Simulation summary

| crystal | case | functional | remark | ¹¹⁵In C_Q [MHz] |
|---|---|---|---|---|
| a-InGaZnO4 (cooling rate 270 K/ps) | In atom (bonded to 5 O at 2.07 to 2.26 Å), non-defective cell, melt-quench realization 2 | HSE06 on r2SCAN geometries | such values missed their lab check, which had only other elements; a learned potential made the glass | 138 |